Compound	Symmetry	Case	Theory	Result
In5Al3As8	Cm	Ge substituting for Al (site 2 of 3), 1 in 6	HSE06	calculated largest gap near EF 0.271 eV; calculated HOMO-LUMO gap 0.000 eV
perovskite YGaO3	-	cadmium substituting for gallium, 1 of 8 replaced	PBEsol	calculated largest gap near EF 3.379 eV; calculated HOMO-LUMO gap 0.000 eV
ScSe2	-	titanium substituting for scandium in a sheet, 1 of 12 replaced	HSE06	calculated largest gap near EF 1.226 eV; calculated HOMO-LUMO gap 1.226 eV; total spin magnetic moment of the cell 1 Bohr magnetons; highest spin magnetic moment among all atomic sites 0.349 Bohr magnetons
Rb2H2SeO2Cl4	#36	sulfur substituting for oxygen (3-fold site), 1 of 8 replaced	PBEsol	calculated largest gap near EF 2.469 eV; calculated HOMO-LUMO gap 2.469 eV